DFT results

The (001) surface of BiAsS3 [Pnma] (13.0 Å film) was studied in r²SCAN+rVV10, where its electron affinity equals 4.51 eV.